| Crystal | Symmetry | Case | observed | Functional | Remark | Result |
|---|---|---|---|---|---|---|
| TiO₂ | P3₁21 | Nb atom occupying a Ti lattice site, 1 in 9 | undoped TiO2 (anatase, I41/amd): band gap 3.2 eV (bulk) | GGA-PBEsol | doubtful: the moment doesn't fit the electron count, so bands are partly filled on this k-mesh | computed maximum gap around the Fermi energy 3.366 eV; computed E_LUMO − E_HOMO 0.000 eV |
| PdNiSi₂ | Pmc2₁ | (010) surface, 5.9 Å film | - | GGA-PBE | - | surface formation energy 1.67 J/m^2 |
| L12 AuCu3 | Pm-3m | (111) surface, 8.6 Å film | - | r²SCAN | - | surface formation energy 1.28 J/m^2 |
| Al₃Ga₃As₄Bi₂ | Cm | neutral Ga-on-As antisite (site 2 of 2), 48-atom cell | - | GGA-PBE | doubtful | total magnetization of the cell 0.185 μB; maximum local spin moment 0.016 μB |
| TaRu₃ | Pm3̄m | vanadium atom occupying a Ta lattice site, 1 in 8 | - | MACE-MPA-0 (machine-learned potential) | - | substitution energy 0.34 eV |
| TaN | P6₃/mmc | (101̄0) surface, 5.1 Å film | - | GGA-PBE | - | surface formation energy 2.07 J/m^2 |
| TaWS₂Se₂ | P6̄m2 | - | - | PBE+D3(BJ) | - | formation enthalpy -0.82 eV atom⁻¹ |
| AlB2N2P | Cm | - | - | r²SCAN+rVV10 | - | bulk elastic modulus 83 GPa |
| GaTe | R3m | nanosheet, 4 layers | - | PBE+D3(BJ) | - | cleavage energy 0.33 J/m^2 |
| NiO | Fm3̄m | Cu atom occupying a Ni lattice site, 25% Cu | - | GGA-PBE | not the ground state | unit-cell edge length a 4.223 Å; ⟨dNN⟩ (dopant site, 6-fold coordination) 2.111 Å; change in cell volume per atom 0.691 % |
| B1 ScN | - | (001) surface, 13.6 Å film | - | CHGNet 0.3.0 (machine-learned potential) | - | surface formation energy 0.71 J/m^2 |
| rock-salt CsCl | Fm-3m | - | CsCl (Pm-3m): band gap 8.4 eV (approximate, exciton absorption not clearly separated, optical absorption) | HSE06 | - | computed bandgap energy 6.19 eV |
| MgZnO2 | R-3m | (11-20) surface, 4.5 Å film | - | GGA-PBE | - | CBM depth below vacuum 3.57 eV |
| PtPdSi₂ | Pmc2₁ | (010) surface, 6.1 Å film | - | GGA-PBE | - | work function Φ 4.88 eV |
| Sn₂GeSi₅ | Amm2 | - | - | r²SCAN | - | unit-cell edge length a 4.046 Å; lattice constant b 8.140 Å; cell parameter along the c axis 11.53 Å |
| TaTi₃Si₃Ge | Pmm2 | - | - | r²SCAN+SOC | - | average DOS within approximately ±0.4 eV of the Fermi level 0.523 states/eV per atom |
| SnSeS | Imma | (110) surface, 8.0 Å film | - | GGA-PBEsol | - | surface formation energy 0.33 J/m^2 |
| c-BP | - | - | band gap 2.0 eV (zinc blende) | GGA-PBE | - | computed bandgap energy 1.23 eV |
| double perovskite Ba₂LiOsO₆ | - | (110) surface, 8.6 Å film | - | GGA-PBEsol | - | work function Φ 4.20 eV |
| Ga₃NPAs | P3m1 | Se atom occupying an As lattice site, 1 in 4 | - | vdW-DF-cx | doubtful: it includes the strain energy of another functional's geometry | substitution energy -0.54 eV |
| Hg2ZnTe3 | Imm2 | (010) surface, 20.6 Å film | - | HSEsol | - | computed bandgap energy 0.85 eV |
| Al5InAs2P4 | P1 | - | - | revPBE+D3(BJ) | doubtful: it includes the strain energy of another functional's geometry | formation enthalpy -0.41 eV atom⁻¹ |
| Ni5Ag2 | C2/m | - | - | EAM (force field) | without LO-TO splitting | highest phonon wavenumber at q = 0 (without LO–TO splitting) 258 1/cm |
| carrollite (CuCo₂S₄) | - | Si atom occupying a Co lattice site, 25% Si | - | LDA | - | average DOS within approximately ±0.4 eV of the Fermi level 0.497 states/eV per atom |